DFT results

formula, space group, case, method, remark, result
amorphous InGaZnO4 generated with a cooling rate of 270 K/ps, -, "O atom (bonded to 2 In and 1 Ga; 3.10 Å from the defect) at an O vacancy (charge 0; the missing O was bonded to 1 In, 1 Ga and 1 Zn; nearest metals Zn at 1.3 Å, Ga at 2.0 Å, In at 2.4 Å, Ga at 3.2 Å and Ga at 3.5 Å)", LAK on r²SCAN geometries, such values missed their lab check; a learned potential made the glass, quadrupole coupling C_Q of ¹⁷O 4.17 MHz
gaseous InBr3(NHMe2), -, name: tribromo(dimethylamine)indium, binary-encounter-Bethe (BEB) theory on Hartree-Fock orbitals with an ωB97M-V threshold, not checked against measurements, total electron-impact ionization cross section at 12 eV 1.29 Å²; total electron-impact ionization cross section at 15 eV 4.61 Å²; total electron-impact ionization cross section at 20 eV 9.93 Å²; total electron-impact ionization cross section at 30 eV 16.8 Å²; total electron-impact ionization cross section at 50 eV 22.2 Å²; total electron-impact ionization cross section at 70 eV 23.0 Å²
OH-terminated amorphous Ta2O5 (4.7 OH nm⁻²), -, "reaction [C4H12NSi]* + Ru(tmm)(CO)3 → [C4H12NSi]Ru(tmm)(CO)2* + CO (Ru(tmm)(CO)3 = tricarbonyl(trimethylenemethane)ruthenium) at a full inhibitor layer of bis(dimethylamino)dimethylsilane (bound by SiMe2(NMe2)2 + H* → SiC4H12N* + C2H7N; 3.1 per nm²), 1.27 nm² cell", r²SCAN+rVV10, not checked against measurements; one patch of a glass that a learned potential made; the slab has a lower form, reaction energy (from the separated reactants to the adsorbed products) 0.89 eV; reaction energy (from the separated reactants to the separated products) 1.11 eV
otherwise hydrogen-covered silicon (001)-(2×1) surface, -, "reaction Cl* + H* → HCl(g) (recombinative desorption) at the two atoms of one dimer (Ge-Cl and Ge-H), 2.36 nm² cell", ωB97M-V//r²SCAN+rVV10, r2SCAN+rVV10 missed its lab check on barriers; no saddle was found, activation barrier 2.30 eV
a Si dangling bond (backed by two O and one Si) near the interface of SiO2 on Si0.75Ge0.25(110) strained to Si, -, "1.4 Å into the amorphous SiO2 from interface 1, Fermi level at the VBM of Si0.75Ge0.25, against H2 molecules", HSE06, one site in one model; not checked against measurements, formation energy from the H-passivated site (charge +1) 1.18 eV; formation energy from the H-passivated site (charge 0) 1.53 eV; formation energy from the H-passivated site (charge -1) 2.76 eV
"cleavage of hydrogen from surface-bound CH3CH2CH2CH2, with CH3CH2CH2CH and H both staying adsorbed, on RuAl(100) terminated by aluminum", -, -, optB88-vdW//rev-vdW-DF2, the same calculation in rev-vdW-DF2 missed its lab check, activation barrier from the adsorbed reactant 1.95 eV
Langmuir–Hinshelwood step cyclo[CH2CH2CHCHCH2CHCHCH](a) + O(a) → cyclo[CH2CHCHCH2CHCHCHCH](a) + OH(a) over Cu(111), -, -, harmonic transition-state theory on RPBE//rev-vdW-DF2, -, "log10 of the forward rate constant in s⁻¹ (200 °C, per site at unit coverages) 5.7; log10 of the forward rate constant in s⁻¹ (300 °C, per site at unit coverages) 7.0; log10 of the forward rate constant in s⁻¹ (400 °C, per site at unit coverages) 7.8; log10 of the backward rate constant in s⁻¹ (300 °C, per site at unit coverages) 9.2"
monoclinic Ga2O3, -, "Cr_Ga center, octahedral Ga site, neutral, 3 unpaired electrons, averaged over directions", PBEsol (partly with r²SCAN force constants) + T-matrix and Boltzmann transport, the same calculation in r2SCAN missed its lab check; leaves out scattering by the defect's spin or reorientation, threshold defect concentration (lowering the lattice thermal conductivity at 300 K by 10%) 4.8e+20 cm⁻³
(CH3)3CNH2* → (CH3)3CNH* + H* on W(110), -, -, r²SCAN+rVV10//rev-vdW-DF2, the same calculation in rev-vdW-DF2 missed its lab check, activation barrier from the adsorbed reactant 0.77 eV; energy of the transition state relative to the gas-phase reactant -0.83 eV
aqueous-phase HCl attack that cleaves the Hf–O bond of the Hf-silicate model cluster HfF3-OSi(OH)3, -, "3 further explicit waters, etchant at 1 mol/L, its parts already together, a path on which the metal first binds the new group", LC-ωPBE-D3(BJ)/SMD//B3LYP-D4, "this method missed its lab check; includes the metal's uptake of water; the metal may hold too few waters; forms with a further bridge, which can be much lower, were left out", "Gibbs energy of the reactant complex relative to the separated reactants (25 °C) -57.5 kJ/mol; Gibbs energy of the first transition state relative to the separated reactants (Hf-Cl forms, 25 °C) -28.4 kJ/mol; Gibbs energy of the intermediate relative to the separated reactants (with the bond whole and a new group other than water on the metal, 25 °C) -68.9 kJ/mol; Gibbs energy of the second transition state relative to the separated reactants (Hf-O breaks, 25 °C) -48.0 kJ/mol; Gibbs energy of the product complex relative to the separated reactants (25 °C) -68.5 kJ/mol"
"loss of one Cl atom from adsorbed MoOCl4 to the Mo(110) surface, leaving MoOCl3* and Cl*, at an oxygen precoverage of 10.7 atoms per nm²", -, 1.12 nm² cell, r²SCAN+rVV10//rev-vdW-DF2, "the same calculation in rev-vdW-DF2 missed its lab check on clean surfaces' barriers; the layer has a lower arrangement that the search missed; the barrier may be far too high, as the path may not begin at the reactant's lowest pose; the layer rearranges into a higher form than its reference, and a lower one may exist; a lower path, on which other bonds change too, may exist; the clean surface's value is doubtful", "energy of the transition state less that on the clean surface, both relative to the gas 3.85 eV"
"indium zinc oxide (amorphous, 1 In per 3 Zn)", -, "O atom (bonded to 1 In and 3 Zn; 3.23 Å from the defect) at an O vacancy holding two H (charge +2; as one H on metal and a hydroxyl; the missing O was bonded to 2 In and 2 Zn; nearest metals Zn at 1.8 Å, Zn at 2.3 Å, In at 2.5 Å, In at 2.6 Å and Zn at 2.8 Å)", r2SCAN, such values missed their lab check; a learned potential made the glass, quadrupole coupling C_Q of ¹⁷O -1.77 MHz; field-gradient asymmetry η 0.40
Mg-doped rocksalt Al0.75Sc0.25N with 12.5% cation substitution and charge-compensating vacancies on 4.17% of the nitrogen sites, -, "stress-free, one quasi-random Al30Sc12Mg6N46 cell", PBEsol, the same calculation in r2SCAN+rVV10 missed its lab check, energy relative to the wurtzite phase -17.2 meV per formula unit
N vacancy with added 2 H near the interface of SiO2 on GaN(1-100), -, 0.5 Å into the GaN from interface 1, HSE06, one site in one model; the defect moves or rebonds away from this site; this method missed its lab check, isotropic Ga-69 hyperfine coupling of the atom with the most spin (charge state 0) 3964.0 MHz
monoclinic HfO2, P21/c, Mg_Hf center, DD-RSH-CAM, this charge state isn't settled, "distance from the Mg atom to its nearest neighbour, O (charge -2) 2.03 Å; displacement of the Mg atom from the lattice site (charge -2) 0.09 Å"
ligand exchange reaction [TiO(H2O)5]²⁺ + C2H2O4 → [TiO(C2H2O4)(H2O)4]²⁺ + H2O in water, -, "ligand, in any protonation state: oxalate", PBE0-D3(BJ)/SMD//B3LYP-D4 with no outer waters, "not checked against measurements, and ωB97M-V/SMD's mean absolute error on binding constants is 8.1 log units", log10 of the equilibrium constant at 25 °C -3.8